Relaxed structures from a DFT study of these cases:
- a Ga dangling bond (backed by two As and one O) with added S near the interface of Al2O3 on cation-terminated In0.5Ga0.5As(001)
- a Ga dangling bond (backed by two As and one O) near the interface of Al2O3 on cation-terminated In0.5Ga0.5As(001)

They can include metastable forms and reference structures, such as a clean host or a free molecule. Learned potentials proposed many of the starting structures, and made any amorphous part.

A periodic cell (Al58As48Ga28HIn28O98S, charge +1), relaxed in r2SCAN:
262
Lattice="11.849 0 0 0 11.7451 0 0.4268 0.5867 31.418" pbc="T T T"
In 0.483 0.117 0.039
In 6.561 5.611 0.013
Ga 9.132 3.126 0.101
O 7.895 10.593 0.125
Ga 2.676 3.304 0.23
In 11.47 6.594 0.268
In 6.157 0.063 0.444
Ga 8.999 9.276 0.83
Ga 2.939 9.176 0.858
As 4.404 4.742 1.515
As 7.675 1.806 1.661
As 10.286 4.713 1.666
As 7.562 7.463 1.739
As 1.702 1.661 1.825
As 1.579 7.469 1.831
As 10.569 10.784 1.877
As 4.453 10.637 2.012
In 0.075 3.217 3.115
In 5.946 3.268 3.066
Ga 9.043 0.362 3.224
Ga 3.134 6.083 3.188
Ga 8.911 6.076 3.24
In 6.029 8.957 3.272
In 0.104 9.117 3.3
Ga 3.029 0.349 3.394
As 1.711 4.638 4.633
As 7.655 10.539 4.625
As 4.48 1.809 4.715
As 10.329 1.846 4.713
As 7.542 4.63 4.686
As 4.36 7.598 4.733
As 10.316 7.584 4.67
As 1.705 10.544 4.788
In 6.053 0.249 6.125
In 0.113 6.131 6.109
Ga 8.979 9.078 6.138
In 11.909 0.311 6.155
Ga 3.06 3.224 6.164
Ga 8.938 3.234 6.186
In 5.998 6.134 6.168
Ga 3.046 9.082 6.232
As 7.599 1.735 7.639
As 1.683 1.76 7.623
As 4.4 4.683 7.646
As 10.327 4.71 7.611
As 1.659 7.603 7.641
As 7.596 7.633 7.614
As 4.429 10.574 7.633
As 10.321 10.56 7.612
Ga 3.045 0.287 9.101
Ga 8.969 0.269 9.105
In 6.002 3.207 9.119
In 11.914 3.221 9.086
Ga 3.035 6.143 9.106
Ga 8.971 6.174 9.094
In 5.997 9.083 9.111
In 11.902 9.084 9.1
As 1.637 4.712 10.548
As 1.641 10.577 10.543
As 4.394 1.751 10.581
As 10.324 1.754 10.559
As 7.598 4.717 10.557
As 4.395 7.603 10.561
As 10.321 7.62 10.586
As 7.595 10.553 10.561
Ga 2.998 3.241 12.008
Ga 8.976 3.254 12.027
Ga 2.987 9.063 11.992
In 6.033 0.288 12.059
In 11.917 0.293 12.071
In 6.016 6.169 12.089
In 11.933 6.163 12.096
Ga 8.929 9.071 12.053
As 4.377 10.507 13.389
As 1.636 1.829 13.492
As 7.599 1.837 13.485
As 4.309 4.737 13.463
As 10.359 4.658 13.538
As 1.643 7.679 13.545
As 10.261 10.57 13.482
As 7.595 7.643 13.574
Ga 3.039 12.004 14.8
In 5.814 3.178 14.917
Ga 8.956 0.348 14.959
Ga 8.979 6.103 15.026
In 5.871 9.063 15.026
In 11.787 9.076 15.017
In 11.949 3.26 15.139
Ga 3.065 6.233 15.053
As 1.601 10.673 16.247
As 4.46 1.49 16.345
As 7.537 4.516 16.338
As 7.381 10.803 16.305
As 10.425 1.603 16.532
As 1.721 4.773 16.531
As 4.568 7.448 16.576
As 10.348 7.543 16.581
Ga 2.87 8.913 17.429
Ga 8.746 9.19 17.491
Ga 3.07 2.981 17.651
Ga 8.847 2.926 17.87
In 0.501 0.471 18.086
O 1.452 7.907 18.16
In 6.122 0.437 18.339
In 7.64 6.064 18.396
In 12.083 6.127 18.369
O 7.483 8.12 18.427
O 1.655 2.145 18.605
O 7.92 1.615 18.911
O 4.385 3.339 18.938
S 9.689 4.76 19.049
O 2.804 9.959 19.073
O 8.758 10.22 19.121
O 3.545 6.072 19.513
O 4.353 0.689 19.584
Al 1.341 8.899 19.598
O 5.757 10.242 19.657
O 0.91 4.667 19.824
Al 4.714 4.857 19.751
Al 7.254 9.295 19.776
O 11.503 9.336 19.835
O 6.25 5.765 19.902
O 11.702 11.768 19.983
Al 1.22 2.978 20.104
Al 10.22 10.664 20.139
Al 4.047 10.755 20.112
O 11.826 6.976 20.504
Al 4.417 2.247 20.58
Al 8.073 1.506 20.753
O 11.507 2.528 20.79
O 6.32 2.199 20.884
Al 3.201 6.817 20.994
O 2.303 8.29 20.957
O 9.623 0.511 21.114
O 2.672 2.913 21.113
O 7.251 8.208 21.211
Al 0.56 5.545 21.292
O 4.822 4.036 21.365
Al 6.267 6.713 21.443
Al 11.029 8.359 21.357
O 9.611 9.562 21.42
O 8.605 3.101 21.535
Al 11.458 0.884 21.658
O 3.222 10.609 21.774
Al 10.348 3.33 21.915
Al 6.741 3.699 21.918
O 7.396 11.925 21.904
O 2.229 5.685 22.021
O 4.624 6.957 22.025
O 4.36 1.173 22.159
O 11.053 4.927 22.269
O 1.297 0.929 22.382
Al 3.151 4.086 22.438
O 6.986 5.431 22.428
O 9.932 7.405 22.489
Al 8.534 8.568 22.519
O 0.378 9.065 22.522
Al 2.199 9.24 22.464
Al 6.036 1.075 22.607
Al 9.02 11.497 22.808
Al 2.919 12.096 22.807
O 10.899 11.451 23.041
O 11.06 2.312 23.209
O 6.549 2.689 23.357
Al 10.342 6.043 23.504
O 1.663 3.756 23.603
O 2.928 8.107 23.646
O 4.227 4.75 23.704
O 8.589 9.974 23.688
Al 1.11 2.067 23.785
Al 3.851 6.56 23.809
O 7.639 7.694 23.849
Al 11.856 10.237 23.82
O 8.873 1.176 23.947
Al 7.345 5.99 24.089
O 1.843 10.344 24.063
O 2.854 1.292 24.346
O 9.02 5.188 24.269
O 11.817 6.38 24.448
O 6.22 12.197 24.375
Al 7.368 1.783 24.604
Al 1.238 5.111 24.73
O 5.32 6.794 24.765
Al 10.364 1.668 24.873
Al 8.214 8.944 25.114
Al 2.453 8.996 25.102
O 12.142 1.451 25.218
O 11.07 9.556 25.238
Al 5.096 4.668 25.254
O 6.862 4.783 25.284
O 2.687 5.935 25.263
O 6.395 9.539 25.409
O 9.516 7.569 25.564
Al 8.595 4.128 25.72
Al 11.456 7.777 25.711
O 10.288 3.34 25.771
Al 3.74 1.469 25.874
Al 5.437 8.153 25.91
Al 6.115 11.222 25.852
O 4.676 3.032 25.972
O 7.873 2.511 26.08
O 1.297 8.322 26.221
O 3.775 8.767 26.228
O 9.797 0.49 26.262
O 1.08 4.303 26.311
O 4.614 11.809 26.542
O 8.635 9.698 26.712
Al 10.33 10.502 26.699
Al 0.781 1.048 26.831
O 4.583 5.356 26.927
Al 2.668 5.103 27.023
O 2.437 1.492 27.116
Al 11.462 3.661 27.082
Al 9.426 6.641 27.06
O 11.19 6.568 27.053
O 6.618 7.467 27.097
O 12.14 11.174 27.063
O 6.984 12.042 27.208
O 8.796 5.02 27.27
Al 8.504 1.254 27.353
Al 2.643 8.097 27.601
Al 4.906 3.66 27.741
O 11.596 2.068 27.87
O 1.967 6.449 27.99
Al 7.676 8.822 28.045
Al 5.646 6.323 28.138
O 3.147 3.806 28.217
O 10.864 9.443 28.215
Al 5.449 12.107 28.348
Al 12.156 6.2 28.446
O 4.21 7.562 28.415
O 4.955 2.091 28.48
O 8.881 2.64 28.549
O 6.327 4.6 28.484
O 8.908 7.447 28.476
O 6.111 9.704 28.469
Al 0.397 10.418 28.621
Al 3.12 1.952 28.749
Al 8.071 4.197 28.722
O 11.784 4.491 28.684
O 1.992 9.522 28.698
O 9.264 12.022 28.805
O 3.745 11.899 29.146
Al 10.557 1.428 29.208
Al 5.231 8.56 29.443
Al 10.036 8.463 29.462
O 8.481 9.481 29.54
O 11.475 7.172 29.683
O 11.767 11.778 29.717
O 6.217 7.101 29.761
Al 3.057 10.472 29.764
Al 8.095 11.14 29.775
O 6.548 12.028 29.829
O 1.765 2.135 29.926
Al 0.667 3.532 30.011
O 8.364 4.729 30.443
O 10.924 2.673 30.576
O 4.212 9.38 30.596
H 4.172 3.261 30.704
O 1.504 4.648 31.076
O 10.497 8.799 31.191
O 2.166 10.782 31.252

A periodic cell (Al58As48Ga28HIn28O98S, net moment 1 μB), relaxed in r2SCAN:
262
Lattice="11.849 0 0 0 11.7451 0 0.4268 0.5867 31.418" pbc="T T T"
In 0.48 0.125 0.048
In 6.554 5.626 0.02
Ga 9.126 3.138 0.102
O 7.895 10.603 0.124
Ga 2.679 3.317 0.238
In 11.461 6.608 0.272
In 6.155 0.073 0.447
Ga 8.995 9.285 0.839
Ga 2.934 9.186 0.86
As 4.4 4.754 1.516
As 7.669 1.82 1.659
As 10.28 4.723 1.665
As 7.555 7.478 1.742
As 1.696 1.676 1.825
As 1.572 7.482 1.831
As 10.565 10.793 1.88
As 4.448 10.647 2.009
In 0.07 3.229 3.123
In 5.941 3.279 3.072
Ga 9.039 0.375 3.224
Ga 3.126 6.096 3.191
Ga 8.904 6.088 3.242
In 6.021 8.972 3.281
In 0.098 9.129 3.309
Ga 3.025 0.361 3.394
As 1.706 4.651 4.635
As 7.652 10.553 4.626
As 4.476 1.816 4.717
As 10.324 1.854 4.715
As 7.536 4.643 4.688
As 4.354 7.607 4.735
As 10.312 7.59 4.672
As 1.702 10.559 4.789
In 6.048 0.259 6.131
In 0.108 6.142 6.115
Ga 8.973 9.088 6.135
In 11.904 0.322 6.162
Ga 3.055 3.233 6.162
Ga 8.932 3.244 6.184
In 5.992 6.145 6.172
Ga 3.04 9.095 6.231
As 7.598 1.746 7.642
As 1.681 1.771 7.625
As 4.398 4.687 7.647
As 10.323 4.714 7.611
As 1.658 7.614 7.643
As 7.593 7.644 7.615
As 4.426 10.579 7.635
As 10.318 10.564 7.613
Ga 3.042 0.297 9.097
Ga 8.965 0.277 9.101
In 5.998 3.215 9.121
In 11.907 3.229 9.088
Ga 3.033 6.153 9.1
Ga 8.968 6.183 9.087
In 5.992 9.091 9.113
In 11.897 9.092 9.103
As 1.638 4.718 10.545
As 1.644 10.583 10.543
As 4.396 1.752 10.584
As 10.324 1.752 10.561
As 7.6 4.724 10.556
As 4.396 7.603 10.564
As 10.319 7.62 10.588
As 7.596 10.558 10.562
Ga 2.996 3.249 11.998
Ga 8.975 3.258 12.019
Ga 2.987 9.071 11.986
Ga 8.925 9.074 12.047
In 6.032 0.291 12.059
In 11.916 0.295 12.069
In 6.016 6.171 12.087
In 11.936 6.168 12.091
As 4.385 10.501 13.392
As 1.641 1.83 13.489
As 7.601 1.842 13.487
As 4.308 4.737 13.463
As 10.364 4.657 13.534
As 1.647 7.683 13.544
As 10.262 10.568 13.482
As 7.597 7.643 13.577
Ga 3.042 12.005 14.784
Ga 8.957 0.35 14.947
In 5.809 3.183 14.91
Ga 8.985 6.102 15.012
Ga 3.07 6.244 15.044
In 5.862 9.051 15.027
In 11.789 9.079 15.009
In 11.953 3.259 15.13
As 1.615 10.667 16.244
As 4.46 1.49 16.343
As 7.549 4.504 16.328
As 7.389 10.794 16.299
As 10.429 1.599 16.53
As 1.725 4.777 16.525
As 4.58 7.426 16.591
As 10.356 7.536 16.579
Ga 2.881 8.907 17.413
Ga 8.753 9.185 17.477
Ga 3.07 2.986 17.635
Ga 8.853 2.928 17.855
In 0.504 0.472 18.067
O 1.46 7.908 18.158
In 6.123 0.441 18.308
In 12.082 6.13 18.348
In 7.634 6.06 18.373
O 7.49 8.117 18.423
O 1.659 2.145 18.6
O 7.92 1.619 18.905
O 4.382 3.342 18.935
S 9.685 4.758 19.049
O 2.813 9.959 19.069
O 8.765 10.214 19.117
O 3.545 6.075 19.514
O 4.363 0.69 19.585
Al 1.352 8.907 19.587
Al 4.715 4.861 19.743
O 5.759 10.236 19.656
O 0.912 4.672 19.818
Al 7.258 9.294 19.763
O 11.513 9.34 19.835
O 6.252 5.767 19.896
O 11.704 11.771 19.974
Al 1.223 2.983 20.093
Al 10.226 10.664 20.129
Al 4.055 10.755 20.104
O 11.824 6.979 20.505
Al 4.419 2.252 20.568
Al 8.075 1.512 20.74
O 11.514 2.531 20.788
O 6.322 2.206 20.884
Al 3.201 6.825 20.99
O 2.303 8.297 20.956
O 9.626 0.516 21.108
O 2.672 2.918 21.109
O 7.256 8.212 21.206
Al 0.562 5.549 21.282
O 4.822 4.043 21.361
Al 6.269 6.718 21.431
Al 11.035 8.364 21.353
O 9.619 9.57 21.42
O 8.608 3.103 21.534
Al 11.463 0.883 21.641
O 3.226 10.617 21.773
Al 10.351 3.333 21.907
Al 6.744 3.707 21.911
O 7.4 11.934 21.901
O 2.231 5.692 22.02
O 4.627 6.965 22.02
O 4.362 1.187 22.158
O 11.058 4.93 22.265
O 1.297 0.933 22.378
Al 3.154 4.092 22.43
O 6.988 5.439 22.423
O 9.934 7.412 22.488
Al 8.537 8.574 22.513
O 0.38 9.069 22.524
Al 2.2 9.249 22.46
Al 6.039 1.088 22.595
Al 9.024 11.503 22.798
Al 2.922 12.108 22.798
O 10.903 11.459 23.037
O 11.062 2.325 23.211
O 6.553 2.7 23.354
Al 10.346 6.046 23.496
O 1.666 3.762 23.6
O 2.929 8.115 23.643
O 4.227 4.758 23.7
O 8.589 9.982 23.682
Al 1.105 2.074 23.777
Al 3.851 6.567 23.8
O 7.639 7.702 23.846
Al 11.856 10.245 23.817
O 8.877 1.18 23.943
Al 7.351 5.997 24.081
O 1.841 10.35 24.064
O 2.853 1.299 24.341
O 9.023 5.196 24.266
O 6.222 0.461 24.368
O 11.816 6.385 24.447
Al 7.372 1.789 24.595
Al 1.238 5.116 24.724
O 5.314 6.803 24.763
Al 10.365 1.678 24.869
Al 2.45 9.002 25.099
Al 8.214 8.954 25.108
O 12.142 1.458 25.215
Al 5.096 4.683 25.25
O 11.068 9.566 25.236
O 6.862 4.796 25.281
O 2.685 5.942 25.258
O 6.392 9.549 25.404
O 9.514 7.579 25.564
Al 8.595 4.138 25.718
Al 11.454 7.784 25.707
O 10.287 3.35 25.771
Al 6.117 11.234 25.846
Al 3.74 1.48 25.868
Al 5.434 8.163 25.905
O 4.675 3.044 25.967
O 7.873 2.52 26.071
O 1.294 8.329 26.218
O 3.772 8.775 26.227
O 9.797 0.5 26.26
O 1.079 4.311 26.307
O 4.614 11.82 26.535
O 8.632 9.709 26.705
Al 10.328 10.512 26.695
Al 0.782 1.056 26.827
O 4.58 5.368 26.924
Al 2.665 5.112 27.019
O 2.437 1.501 27.111
Al 11.462 3.669 27.081
O 11.187 6.577 27.053
Al 9.424 6.653 27.058
O 6.614 7.478 27.094
O 12.14 11.182 27.061
O 6.985 12.052 27.204
O 8.792 5.033 27.267
Al 8.504 1.268 27.352
Al 2.64 8.105 27.598
Al 4.903 3.67 27.736
O 11.594 2.074 27.865
O 1.963 6.458 27.986
Al 7.67 8.836 28.039
Al 5.642 6.335 28.136
O 3.145 3.815 28.212
O 10.861 9.454 28.212
Al 5.45 12.115 28.346
Al 12.153 6.21 28.447
O 4.205 7.571 28.414
O 4.954 2.1 28.474
O 8.867 2.654 28.541
O 6.322 4.612 28.48
O 8.903 7.461 28.472
O 6.102 9.714 28.459
Al 0.396 10.426 28.619
Al 3.118 1.961 28.747
Al 8.066 4.211 28.722
O 11.785 4.499 28.682
O 1.991 9.531 28.695
O 9.266 12.038 28.806
O 3.745 11.907 29.139
Al 10.569 1.43 29.211
Al 5.228 8.57 29.44
Al 10.03 8.476 29.461
O 8.475 9.497 29.53
O 11.472 7.185 29.682
O 11.769 11.784 29.716
O 6.215 7.113 29.758
Al 3.056 10.482 29.762
Al 8.098 11.156 29.777
O 6.547 12.037 29.827
O 1.759 2.139 29.917
Al 0.668 3.54 30.012
O 8.361 4.744 30.44
O 10.922 2.683 30.57
O 4.209 9.39 30.593
H 4.162 3.264 30.7
O 1.508 4.658 31.068
O 10.488 8.812 31.187
O 2.163 10.792 31.248

A periodic cell (Al58As48Ga28HIn28O98S, charge +1), relaxed in HSE06:
262
Lattice="11.849 0 0 0 11.7451 0 0.4268 0.5867 31.418" pbc="T T T"
In 6.523 5.623 0.035
In 0.488 0.103 0.069
Ga 9.099 3.132 0.096
O 7.887 10.588 0.127
Ga 2.669 3.299 0.235
In 11.442 6.597 0.282
In 6.159 0.049 0.467
Ga 2.924 9.165 0.847
Ga 8.983 9.265 0.839
As 4.411 4.713 1.525
As 7.668 1.8 1.667
As 10.281 4.698 1.664
As 1.7 1.657 1.828
As 1.565 7.462 1.83
As 7.551 7.453 1.751
As 10.57 10.761 1.88
As 4.453 10.611 2.009
In 0.071 3.205 3.12
In 5.954 3.253 3.085
Ga 9.05 0.354 3.221
Ga 3.131 6.071 3.181
Ga 8.912 6.064 3.243
In 6.024 8.947 3.285
In 0.105 9.105 3.315
Ga 3.037 0.335 3.39
As 1.717 4.619 4.627
As 7.664 10.523 4.622
As 4.495 1.782 4.719
As 10.347 1.819 4.715
As 7.551 4.616 4.694
As 4.368 7.572 4.732
As 10.332 7.558 4.677
As 1.712 10.532 4.789
In 6.07 0.227 6.122
In 0.131 6.107 6.103
Ga 8.99 9.06 6.127
In 11.923 0.292 6.159
Ga 3.069 3.202 6.151
Ga 8.959 3.214 6.175
In 6.008 6.119 6.164
Ga 3.056 9.061 6.219
As 1.701 1.736 7.628
As 7.621 1.715 7.63
As 4.422 4.654 7.64
As 10.374 4.663 7.611
As 1.682 7.571 7.638
As 7.614 7.607 7.613
As 4.457 10.538 7.628
As 10.346 10.527 7.613
Ga 9.007 6.134 9.047
Ga 3.071 0.257 9.072
Ga 8.998 0.257 9.075
In 6.023 3.183 9.09
In 11.953 3.193 9.101
Ga 3.06 6.113 9.087
In 11.919 9.04 9.078
In 6.018 9.056 9.096
As 7.646 4.671 10.53
As 1.681 10.518 10.516
As 7.62 10.542 10.535
As 4.429 1.723 10.564
As 10.368 1.708 10.574
As 1.698 4.674 10.579
As 4.441 7.549 10.565
As 10.36 7.546 10.571
Ga 3.022 9.018 11.947
Ga 8.964 9.04 11.95
In 11.971 0.225 12.026
In 6.065 0.287 12.008
Ga 3.066 3.199 12.013
Ga 9.015 3.228 12
In 6.08 6.118 12.034
In 11.958 6.099 12.085
As 4.415 10.489 13.337
As 10.318 10.459 13.422
As 1.671 1.77 13.476
As 7.666 1.777 13.483
As 4.503 4.628 13.512
As 1.675 7.627 13.54
As 7.629 7.642 13.515
As 10.378 4.613 13.579
Ga 3.091 11.971 14.743
Ga 3.092 6.107 14.891
Ga 9.069 6.216 14.942
In 5.956 9.127 14.904
Ga 9.004 11.969 14.856
In 6.017 3.091 15.029
In 11.78 8.991 15
In 11.849 3.033 15.109
As 1.581 10.662 16.185
As 1.853 4.508 16.32
As 7.474 10.71 16.309
As 4.539 1.393 16.361
As 7.572 4.882 16.412
As 4.383 7.63 16.404
As 10.63 1.115 16.489
As 10.412 7.462 16.652
Ga 2.763 9.051 17.527
Ga 8.787 9.117 17.566
Ga 3.139 2.843 17.664
In 6.259 6.609 17.836
Ga 9.026 2.155 17.857
In 0.543 5.97 17.954
S 8.943 4.37 18.127
O 1.464 7.869 18.232
In 6.064 12.021 18.3
O 7.39 8.195 18.448
In 1.153 11.782 18.491
O 1.692 2.075 18.639
O 7.877 1.283 18.983
O 4.389 3.344 18.95
O 2.782 10.236 19.031
O 8.755 10.174 19.184
O 3.431 6.037 19.524
O 4.354 0.721 19.624
O 0.706 4.706 19.699
O 5.718 10.247 19.694
Al 4.626 4.845 19.804
O 6.093 5.872 19.793
Al 0.977 8.422 19.792
Al 7.237 9.326 19.811
O 11.327 9.298 19.859
Al 1.176 3.015 20.05
O 11.751 11.72 20.104
Al 10.19 10.704 20.185
Al 4.042 10.808 20.173
Al 4.433 2.269 20.596
O 11.906 7.12 20.662
Al 8.047 1.461 20.798
O 11.494 2.546 20.784
O 6.332 2.206 20.895
O 2.361 8.371 20.899
Al 3.178 6.84 21.006
O 9.634 0.537 21.131
O 2.628 3.002 21.071
Al 0.512 5.559 21.231
O 7.213 8.245 21.241
O 4.819 4.029 21.381
Al 6.247 6.723 21.375
O 8.622 3.115 21.459
Al 10.92 8.451 21.486
O 9.552 9.687 21.553
Al 11.471 0.904 21.709
O 3.244 10.655 21.821
Al 10.339 3.322 21.927
Al 6.769 3.694 21.901
O 7.388 11.915 21.941
O 2.171 5.685 21.961
O 4.61 6.954 22.005
O 4.351 1.231 22.188
O 10.985 4.966 22.188
O 1.313 0.975 22.41
Al 3.105 4.115 22.441
O 6.989 5.447 22.354
Al 2.198 9.289 22.444
O 9.858 7.441 22.508
O 0.374 9.136 22.518
Al 6.032 1.092 22.632
Al 8.445 8.605 22.578
Al 9.035 11.457 22.828
Al 2.924 12.136 22.851
O 10.91 11.484 23.091
O 11.062 2.334 23.215
O 6.594 2.697 23.346
Al 10.311 6.057 23.49
O 1.637 3.79 23.605
O 2.897 8.115 23.606
O 4.191 4.782 23.694
Al 1.113 2.097 23.817
Al 3.832 6.583 23.823
O 8.54 9.984 23.758
O 8.887 1.174 23.936
O 7.595 7.695 23.883
Al 11.875 10.279 23.862
Al 7.333 5.981 24.046
O 1.853 10.362 24.069
O 8.998 5.181 24.233
O 6.213 0.473 24.388
O 2.846 1.328 24.378
O 11.783 6.386 24.427
Al 7.389 1.778 24.601
Al 1.214 5.138 24.739
O 5.284 6.812 24.777
Al 10.352 1.679 24.895
Al 2.438 8.987 25.084
O 12.131 1.477 25.232
O 6.839 4.796 25.245
Al 8.183 8.939 25.164
O 11.061 9.568 25.244
Al 5.071 4.707 25.253
O 2.661 5.965 25.252
O 6.373 9.556 25.44
O 9.501 7.573 25.568
Al 8.579 4.146 25.719
Al 11.432 7.79 25.717
O 10.28 3.368 25.77
Al 3.737 1.501 25.909
Al 5.421 8.165 25.934
Al 6.111 11.244 25.874
O 4.655 3.069 25.968
O 7.878 2.526 26.059
O 1.279 8.326 26.199
O 3.753 8.779 26.206
O 9.782 0.506 26.272
O 1.066 4.327 26.31
O 4.613 11.84 26.552
O 8.631 9.705 26.732
Al 10.316 10.518 26.714
Al 0.771 1.068 26.846
O 4.559 5.384 26.922
Al 2.652 5.124 27.03
O 2.424 1.508 27.132
Al 11.45 3.679 27.091
O 11.176 6.58 27.054
Al 9.411 6.659 27.072
O 6.619 7.477 27.097
O 12.124 11.195 27.06
O 6.981 12.07 27.218
O 8.763 5.048 27.259
Al 8.498 1.289 27.374
Al 2.633 8.119 27.59
Al 4.882 3.689 27.737
O 11.576 2.083 27.869
O 1.954 6.477 27.981
Al 5.636 6.343 28.139
Al 7.674 8.836 28.068
O 3.131 3.83 28.211
O 10.867 9.458 28.214
O 4.208 7.589 28.383
Al 5.451 12.148 28.368
O 4.937 2.121 28.471
O 8.817 2.676 28.532
O 6.298 4.627 28.47
Al 12.146 6.216 28.451
O 8.904 7.464 28.488
O 6.116 9.705 28.478
Al 0.401 10.431 28.615
Al 8.036 4.226 28.727
O 11.783 4.506 28.684
O 1.999 9.551 28.672
Al 3.108 1.976 28.767
O 9.266 12.062 28.823
Al 10.597 1.411 29.231
O 3.752 11.923 29.151
Al 5.222 8.568 29.437
Al 10.039 8.48 29.468
O 8.494 9.511 29.532
O 11.481 7.192 29.687
O 11.785 11.781 29.718
O 6.189 7.105 29.766
Al 3.061 10.491 29.755
Al 8.095 11.165 29.783
O 6.549 12.052 29.84
O 1.739 2.138 29.918
Al 0.653 3.538 30.022
O 8.327 4.745 30.447
O 10.901 2.686 30.561
O 4.195 9.382 30.578
H 4.144 3.246 30.68
O 1.502 4.644 31.074
O 10.479 8.79 31.195
O 2.166 10.785 31.236
